- Ge<sub>7</sub>C in Pm: DFT-PBEsol atomic volume 19.7 Å³ per atom
- MgLaNi2Si2 in P-3m1: LAK atomic volume 17.4 Å³ per atom
- B19 MoRh in Pmma: DFT-PBEsol polycrystalline transverse sound velocity 3.617 km s⁻¹, elastic-constant Debye temperature T<sub>D</sub> 494.9 K
- ZrHfNbN3 in P3m1, -2.25% biaxial strain in the (0001) plane, other dimensions held: hybrid DFT (HSE06) lowest zone-center optical phonon frequency (negative if imaginary) 136.0 cm-1
- ZrRh2Li in P4/mmm: rev-vdW-DF2 atomic volume 15.2 Å³ per atom
- GaNiIrMg in I-4m2: PBEsol+DMFT max. long-lived d moment (PM state) 0.094 μ_B, largest equal-time local magnetic moment of any d shell 0.943 μ_B, quasi-particle mass in units of the bare band mass 1.223
- SrAg2PbCl6 in R-3: DFT-PBEsol static relative permittivity 11.9
- TaGaBa<sub>2</sub>O<sub>6</sub> in Fm-3m: DFT-PBEsol Hill-averaged shear modulus G<sub>H</sub> 90.40 GPa, VRH-averaged elastic modulus E 230.2 GPa, elastic modulus C<sub>11</sub> 257.1 GPa, elastic modulus C<sub>12</sub> 125.5 GPa, elastic modulus C<sub>44</sub> 111.8 GPa
- In<sub>3</sub>Cu<sub>2</sub> in P-3m1, in the unit cell of Ni<sub>2</sub>In<sub>3</sub>: DFT-PBEsol lowest zone-center optical phonon frequency (negative if imaginary) 88.60 cm-1
- ScCuRhSi2 in F222: PBEsol+DMFT calculated electronic band gap 0.00 eV
- V<sub>4</sub>NbZr in F-43m, uniaxial strain ∥ [111]: -0.5%: hybrid DFT (HSE06) density of states within about 0.2 eV of the Fermi energy 1.439 states/eV per atom, elastic strain energy -0.121 meV per atom, σ (uniaxial, tension positive) 0.510 GPa
- LiC<sub>2</sub>HO<sub>2</sub> in P-1, under uniaxial strain of +3% in the [100] direction, other dimensions fixed: DFT-PBEsol lowest zone-center optical phonon frequency (negative if imaginary) 102.6 cm-1, average high-frequency dielectric constant 2.730, zero-frequency electronic refractive index (directional average) 1.652
- TaAgSe<sub>3</sub> in Cmcm: PET-OMat-S (machine-learned potential) (remark: without LO-TO splitting) highest Γ-point phonon frequency 226 cm-1
- In<sub>2</sub>Ag<sub>4</sub>La in I4/mmm: DFT (r2SCAN) formation enthalpy -0.26 eV per atom
- IrTi in Cmcm: PET-OMat-S (machine-learned potential) compression modulus 216 GPa
- Cd2Si2PSbAs2 in C2, +1% uniaxial strain along [010]: hybrid DFT (HSE06) calculated minimum vertical band gap 1.244 eV, elastic strain energy 0.522 meV per atom, σ (uniaxial, tension positive) 0.683 GPa